Calculated properties

DFT-r2SCAN run on Ba4In2Te2Se5 (space group P4/mbm, #127) finished: bulk modulus K = 31 GPa
r2SCAN+rVV10 run on BeZnSn2As4 (space group I-42m, #121) finished: bulk modulus K = 68 GPa
DFT-r2SCAN run on Ca5Sb2Te2 (space group Cmce, #64) finished: bulk modulus K = 38 GPa
DFT-r2SCAN run on Co2FeGa (space group Fm-3m, #225) finished: bulk modulus K = 203 GPa
DFT-r2SCAN run on TiCrB4 (space group P6/mmm, #191) finished: bulk modulus K = 245 GPa
DFT-r2SCAN run on SrZrGe2O7 (space group C2) finished: bulk modulus K = 119 GPa
DFT-PBEsol run on PdSbTe (space group P213, #198) finished: bulk modulus K = 95 GPa
r2SCAN+rVV10 run on Ag2ZnSnTe3Se (space group Cm) finished: bulk modulus K = 48 GPa
r2SCAN+rVV10 run on La4Bi3Se (space group P2/c, #13) finished: bulk modulus K = 57 GPa
r2SCAN+U+rVV10 run on ZnFe2Cl8 (space group C2/m, #12) finished: bulk modulus K = 22 GPa
r2SCAN+U run on Cu3SiO4 (space group Cccm) finished: bulk modulus K = 106 GPa
r2SCAN+U run on NiTaO3 (space group P-1) finished: bulk modulus K = 107 GPa